DFT results

DD-PBE0 on HSE06 geometries gives the Mn-vacancy pair (Mn(Ga)–V(Ga)) in wurtzite gallium nitride (charge +2, spin 5/2, about Cs symmetry, nucleus: Mn with 4 N at 1.68 to 1.87 Å, part of the defect and with the most spin) (remark: not checked against measurements; a state with opposed spins is lower; the ground state is unsure; the sign means little, as η is near 1) a ⁵⁵Mn quadrupole coupling constant CQ of 24.1 MHz.